Calculated properties

## Si2H6* on Co/Si-terminated CoSi(100) bearing 0.6 pre-adsorbed 1,4-diisopropyl-1,4-diazabutadiene (iPr-dad) molecules per nm², 1.56 nm² cell, iPr-dad: 1,4-diisopropyl-1,4-diazabutadiene
rev-vdW-DF2 results
remark: it may split as it lands
d(Si_ads–Co_surf), shortest: 2.31 Å
d(H_ads–Co_surf), shortest: 1.52 Å
longest Si-H bond length in the adsorbate: 1.84 Å
Si-Si bond length of the adsorbed species: 2.42 Å

## SiH3SiH2 adsorbed on Si-terminated CoSi2(111) precovered with 9.0 Cl per nm², 1.12 nm² cell
rev-vdW-DF2 results
remark: the layer rearranges into a higher form than its reference, and a lower one may exist; an adsorbed state may be short-lived; may include a further rebuilding of the surface
d(Si_ads–Co_surf), shortest: 2.40 Å
shortest Si_ads–Si_surf distance: 2.87 Å
longest Si-H bond length in the adsorbate: 1.51 Å
Si-Si bond length of the adsorbed species: 2.37 Å